First-principles data

HSE gives V2MoCo9 in P-3m1 a compression modulus of 292 GPa.